{"formula": "KNb(BO3)2", "sg": "R-3m", "xc": "hybrid DFT (HSE06)", "computed VBM–CBM gap [eV]": 3.8}